Crystal  Case  Method  Remark  Log10 of the desorption rate constant in s⁻¹ (200 °C)  Log10 of the desorption rate constant in s⁻¹ (300 °C)  Log10 of the desorption rate constant in s⁻¹ (400 °C)
AlH2(hfac) adsorbed on Ru(0001)  hfac: hexafluoroacetylacetonate  detailed balance with unit sticking on rev-vdW-DF2  this method missed its lab check on binding energies; some starts fell apart, so it may be short-lived  -21.0  -14.0  -9.1
atomic Br adsorbed on Mo/Si-terminated tetragonal MoSi2(110)  -  detailed balance with unit sticking on RPBE//rev-vdW-DF2  the same calculation in rev-vdW-DF2 missed its lab check on binding energies  -15.5  -10.4  -6.8
SiH₃OCH₃* on Si-terminated NbSi₂(10-12)  -  detailed balance with unit sticking on optB88-vdW//rev-vdW-DF2  the same calculation in rev-vdW-DF2 missed its lab check on binding energies; some starts fell apart, so it may be short-lived  7.9  9.7  10.9
NO adsorbed on the Si-terminated (112) surface of tetragonal WSi₂  -  detailed balance with unit sticking on RPBE//rev-vdW-DF2  the same calculation in rev-vdW-DF2 missed its lab check on binding energies; the surface itself rearranges  -2.0  1.3  3.7
CH₃Br* on Si-terminated TaSi₂(10-12)  -  detailed balance with unit sticking on rev-vdW-DF2  this method missed its lab check on binding energies  11.1  11.7  12.2
SiHCl₃ on the Si-terminated C49-TiSi₂(021) surface (a < c < b)  -  detailed balance with unit sticking on optB88-vdW//rev-vdW-DF2  the same calculation in rev-vdW-DF2 missed its lab check on binding energies  11.8  12.4  12.8
NO adsorbed on Cu(111)  -  detailed balance with unit sticking on RPBE//rev-vdW-DF2  the same calculation in rev-vdW-DF2 missed its lab check on binding energies  9.8  10.9  11.6
cyclo[CH(CH₂CH₃)CH₂CH₂CH₂CH₂](ads) on NiAl(110), Al/Ni-terminated  -  detailed balance with unit sticking on optB88-vdW//rev-vdW-DF2  the same calculation in rev-vdW-DF2 missed its lab check on binding energies  9.7  10.9  11.6
Mo(CH2CHCH2)4 adsorbed on Mo(110)  -  detailed balance with unit sticking on r2SCAN+rVV10//rev-vdW-DF2  the same calculation in rev-vdW-DF2 missed its lab check on binding energies  -17.9  -11.8  -7.6
adsorbed HCN on Si/Ti-terminated Ti₅Si₃(0001)  -  detailed balance with unit sticking on rev-vdW-DF2  this method missed its lab check on binding energies; the program warned about an electronic state  -26.9  -19.2  -13.8
atomic I adsorbed on Al-terminated θ-CuAl2(001)  -  detailed balance with unit sticking on RPBE//rev-vdW-DF2  the same calculation in rev-vdW-DF2 missed its lab check on binding energies  -11.1  -6.8  -3.7
AlF₃(ads) on Ir(111)  -  detailed balance with unit sticking on RPBE//rev-vdW-DF2  the same calculation in rev-vdW-DF2 missed its lab check on binding energies  12.0  12.7  13.2
Al(N(CH3)2)2I adsorbed on Al/Sc-terminated Al3Sc(111)  -  detailed balance with unit sticking on rev-vdW-DF2  this method missed its lab check on binding energies; some starts fell apart, so it may be short-lived  -2.8  1.1  3.8
adsorbed O₂ on Co/Si-terminated CoSi(100)  -  detailed balance with unit sticking on optB88-vdW//rev-vdW-DF2  the same calculation in rev-vdW-DF2 missed its lab check on binding energies; some starts fell apart, so it may be short-lived  -8.4  -4.1  -1.0
HCOOH(ads) on Rh(211)  -  detailed balance with unit sticking on rev-vdW-DF2  this method missed its lab check on binding energies  6.0  7.8  8.9
CH3CHO adsorbed on W(110)  -  detailed balance with unit sticking on RPBE//rev-vdW-DF2  the same calculation in rev-vdW-DF2 missed its lab check on binding energies  5.2  7.4  8.9
CH2NH adsorbed on Mo/N-terminated β-Mo2N(001)  -  detailed balance with unit sticking on optB88-vdW//rev-vdW-DF2  the same calculation in rev-vdW-DF2 missed its lab check on binding energies  -8.0  -3.5  -0.4
MoOCl₂* on Si-terminated Mo₃Si(110)  -  detailed balance with unit sticking on optB88-vdW//rev-vdW-DF2  the same calculation in rev-vdW-DF2 missed its lab check on binding energies; some starts fell apart, so it may be short-lived  -20.6  -13.7  -8.9
SiI₂ on MnP-type RhSi(011), Si-terminated, in the b < a < c axis setting  -  detailed balance with unit sticking on rev-vdW-DF2  this method missed its lab check on binding energies; some starts fell apart, so it may be short-lived  -14.3  -8.8  -5.0
Ru(chd)(CO)3 adsorbed on Ru/Si-terminated CsCl-type RuSi(110)  chd: 1,3-cyclohexadiene  detailed balance with unit sticking on r2SCAN+rVV10//rev-vdW-DF2  the same calculation in rev-vdW-DF2 missed its lab check on binding energies  9.8  11.2  12.0
atomic F adsorbed on Ni-terminated δ-Ni2Si(100) (axes b < a < c)  -  detailed balance with unit sticking on optB88-vdW//rev-vdW-DF2  the same calculation in rev-vdW-DF2 missed its lab check on binding energies  -35.3  -26.7  -20.6
HCN* on Si-terminated CoSi₂(111)  -  detailed balance with unit sticking on rev-vdW-DF2  this method missed its lab check on binding energies  3.2  5.6  7.3
adsorbed AlI₃ on Al/Co-terminated CoAl(110)  -  detailed balance with unit sticking on optB88-vdW//rev-vdW-DF2  the same calculation in rev-vdW-DF2 missed its lab check on binding energies; an adsorbate has partly split  -17.4  -11.4  -7.2
TaBr₄* on Al-terminated Al₃Ta(110)  -  detailed balance with unit sticking on optB88-vdW//rev-vdW-DF2  the same calculation in rev-vdW-DF2 missed its lab check on binding energies  -16.5  -10.5  -6.2
Al(N(CH₃)₂)3 adsorbed on a (110)-oriented, aluminum-terminated Al₃Ti substrate  -  detailed balance with unit sticking on r2SCAN+rVV10//rev-vdW-DF2  the same calculation in rev-vdW-DF2 missed its lab check on binding energies  -9.8  -4.7  -1.1
atomic I adsorbed on Si-terminated IrSi(011) (axes b < a < c)  -  detailed balance with unit sticking on RPBE//rev-vdW-DF2  the same calculation in rev-vdW-DF2 missed its lab check on binding energies  -8.4  -4.5  -1.8
Al(C2H5)I2 adsorbed on Al-terminated γ-TiAl(110)  -  detailed balance with unit sticking on optB88-vdW//rev-vdW-DF2  the same calculation in rev-vdW-DF2 missed its lab check on binding energies; some starts fell apart, so it may be short-lived  -2.4  1.1  3.5
cyclo[C(CHCH3)CHCHCHCH] adsorbed on Ni/Si-terminated NiSi(111)  -  detailed balance with unit sticking on rev-vdW-DF2  this method missed its lab check on binding energies  -5.8  -1.5  1.5
CpH adsorbed on Si-terminated ZrSi2(021) (axes c < a < b)  -  detailed balance with unit sticking on rev-vdW-DF2  this method missed its lab check on binding energies  2.8  5.4  7.3